Simulation summary

Zn2SnO4 (P4122) with Mo on 12.5% of the Sn sites (1.5×10²¹ cm⁻³) (periodic array of neutral dopants, at the undoped r2SCAN lattice, site symmetry 2) was studied in r2SCAN (remark: not checked against measurements), where its mean bond distance between the molybdenum atom and its first neighbours equals 2.052 Å, its smallest first-neighbour distance around molybdenum equals 1.971 Å, its longest Mo nearest-neighbor bond length equals 2.100 Å, its Mo off-centering distance equals 0.02 Å, its net magnetic moment per dopant equals 2 μB and its average nearest-neighbor distance of the replaced atom in the undoped crystal equals 2.076 Å.
Within r2SCAN, MgZnO2 (Pmc21) with Mo replacing 12.5% of the Mg atoms, i.e. 2.6×10²¹ Mo atoms per cm³ (ordered alloy, periodic array of neutral dopants, at the undoped r2SCAN lattice, site symmetry 1) (remark: not checked against measurements; the host is distorted throughout the cell; another form is close in energy, and other methods may prefer it) is found to have a mean bond distance between the molybdenum atom and its first neighbours of 2.017 Å, a smallest first-neighbour distance around molybdenum of 1.897 Å, a longest Mo nearest-neighbor bond length of 2.292 Å, a Mo off-centering distance of 0.33 Å, a net magnetic moment per dopant of 2 μB and an average nearest-neighbor distance of the replaced atom in the undoped crystal of 1.964 Å.